MgNi$_2$Sn [Fm$\bar{3}$m] by DFT-PBEsol (remark: not checked against measurements) => ballistic conductance per area (across the (001) plane) 0.915 ×10¹⁵ S/m², ballistic conductance per area (across the (110) plane) 0.921 ×10¹⁵ S/m², ballistic conductance per area (across the (111) plane) 0.940 ×10¹⁵ S/m², ballistic conductance per area (mean over all planes) 0.923 ×10¹⁵ S/m²